ordered ThNBr0.5Cl0.5 [P2_1/m], +3% biaxial strain in the (001) plane, other dimensions held | PBE0 | computed direct gap E_g,dir 4.892 eV